## C<sub>22</sub>H<sub>24</sub>N<sub>2</sub>NiO<sub>8</sub> [P-1]
r²SCAN+rVV10 results
mean atomic volume: 8.6 Å3/atom

## AgPd<sub>3</sub> [Pmm2]
r2SCAN results
ε<sub>2</sub>^inter(3 eV): 10
ε<sub>2</sub>^inter(5 eV): 5.1

## Cs2TaCl4F2 [C2/m]
r²SCAN+rVV10 results
heat of formation: -2.49 eV/atom

## Ba2PbO3 [P-1]
r²SCAN shifted to the HSE06 gap results
n(589 nm) at 53° from c: 2.08
principal refractive index at 589 nm (21° from b): 2.13
n(589 nm) at 37° from the a axis: 2.19

## AlZnCu<sub>2</sub> [Pmm2]
r2SCAN results
ε<sub>2</sub>^inter(0.5 eV): 40
ε<sub>2</sub>^inter(0.75 eV): 36
ε<sub>2</sub>^inter(1 eV): 22
ε<sub>2</sub>^inter(1.25 eV): 9.1
ε<sub>2</sub>^inter(1.5 eV): 6.6
ε<sub>2</sub>^inter(2 eV): 14

## PdMnY<sub>2</sub>C [P4/mmm]
r2SCAN results
mean atomic volume: 18.7 Å3/atom

## NbRhBaO<sub>6</sub> [C2]
r2SCAN results
shear elastic modulus: 35.0 GPa
E: 91.2 GPa
lateral contraction ratio ν: 0.30
crystal density: 5.23 g/cm3
bulk modulus (K): 71.4 GPa
universal elastic anisotropy index: 1.1

## VHfO<sub>4</sub> [I4<sub>1</sub>md]
r²SCAN+U results
hole effective mass in the ab plane: 2.7 m_0
hole mass parallel to the c-axis: 1.3 m_0

## Co<sub>2</sub>VTi [P4/mmm]
r2SCAN results
ε<sub>2</sub>^inter(3 eV): 33
ε<sub>2</sub>^inter(5 eV): 10

## Zn<sub>2</sub>SrBaO<sub>2</sub>Te<sub>2</sub> [P3m1]
r2SCAN results
Te 5s electron count per atom (filled states): 1.9
DOS-weighted average of E − E<sub>VBM</sub> over occupied Te 5s states: -10.73 eV
Te 5p electron count per atom (filled states): 5.2
DOS-weighted average of E − E<sub>VBM</sub> over occupied Te 5p states: -2.05 eV

## Mg2Pd3Al [Cmmm]
r2SCAN results
mean atoms-in-molecules (AIM) charge on Mg: 1.59 e
mean atoms-in-molecules (AIM) charge on Pd: -1.64 e
mean atoms-in-molecules (AIM) charge on Al: 1.74 e

## HgK<sub>4</sub>P<sub>2</sub> [R-3m]
r²SCAN+rVV10 results
density-of-states mass of conduction electrons: 0.32 m_0
effective conduction band density of states (300 K): 4.5e+18 cm⁻³
spacing of the two lowest CBs: 1.63 eV
hole mass: 4.0 m_0
density of states effective mass of holes: 9.9 m_0
valence-band effective DOS at 300 K: 7.9e+20 cm⁻³

## CaPt2Al9 [I41/amd]
r2SCAN results
DOS at the Fermi level (SOC included): 0.30 per eV per atom
cohesive energy E<sub>c</sub> including the spin-orbit interaction: 4.26 eV/atom

## niobium digermanide [P6<sub>2</sub>22]
r2SCAN results
Nb-site V<sub>zz</sub>: 1.77 ×10²¹ V/m²
η of the EFG at Nb: 0.26
absolute value of the nuclear quadrupole coupling constant of niobium: 13.7 MHz
max. NQR freq. (Nb): 2.27 MHz
Ge-site V<sub>zz</sub>: -8.83 ×10²¹ V/m²
η of the EFG at Ge: 0.66

## Mn3Fe2V(PO4)6 [P1]
r²SCAN+U shifted to the HSE06 gap results
n<sub>∞</sub>: 1.93
electronic dielectric constant: 3.72
n(589 nm): 2.08
long-wavelength Δn: 0.043
birefringence Δn at 589 nm: 0.139
photon energy hν at the 1 per micron onset of direct absorption: 2.40 eV

## ZrK<sub>2</sub>I<sub>2</sub>Cl<sub>4</sub> [I4/mmm]
r²SCAN+rVV10 results
Cl-site V<sub>zz</sub>: 3.43 ×10²¹ V/m²
η of the EFG at Cl: 0.57
absolute value of the nuclear quadrupole coupling constant of chlorine: 6.78 MHz
max. NQR freq. (Cl): 3.57 MHz

## AuPtLa [Imm2]
r2SCAN results
density of states at the Fermi level: 0.53 per eV per atom

## Ru<sub>2</sub>BiYO<sub>7</sub> [Imma]
r2SCAN results
cohesive energy per atom: 5.37 eV/atom
crystal density: 7.56 g/cm3
ΔE<sub>f</sub> with SOC: -1.796 eV/atom

## Au<sub>3</sub>Ni [P4/mmm]
r2SCAN results
magnetic moment per atom: 0.00 Bohr magnetons per atom

## Pt<sub>4</sub>FeMg<sub>3</sub> [P4/mmm]
r2SCAN results
shortest Fe–Pt bond length: 2.63 Å
shortest Mg–Pt bond length: 2.74 Å

## VYCsCl<sub>6</sub> [P312]
r²SCAN+U+rVV10 results
Curie temperature (Tc): 0.41 K
magnetic transition temperature from mean-field theory (MFT): 0.85 K
θ<sub>CW</sub>: 0.85 K
spin-wave bandwidth: 0.22 meV

## GaAg<sub>12</sub>Mg<sub>7</sub> [R3m]
r2SCAN results
density of states at the Fermi level: 0.26 per eV per atom

## Rh<sub>3</sub>FeSb<sub>8</sub> [P2/m]
r2SCAN results
Fe-site μ<sub>spin</sub> magnitude (incl. SOC): 2.08 μ_B

## GaTm3O6 [Cmc2_1, no. 36]
r2SCAN results
hole mass parallel to the c-axis: 0.79 m_0
b-axis hole effective mass: 9.9 m_0
a-axis hole mass m<sub>h</sub>,a: 15 m_0